Simulation summary

We ran HISS on H_i defect in amorphous In-Ga oxide, cation ratio In:Ga = 1:1 (mean over samples) (remark: a learned potential made the glass; not checked against measurements) and found that its position of the (+1/-1) defect level below the bottom of the conduction band (energetically most favourable site for each charge, hydride centres only at -1) is -0.70 eV.
We ran HISS on oxygen vacancy in amorphous In–Ga–Zn–O (In:Ga:Zn = 2:1:1) (171-atom sample no. 3) (remark: a learned potential made the glass; not checked against measurements) and found that its energy separation E_C − E_T for the +2/0 transition between the lowest-energy sites of the two charge states is -0.04 eV.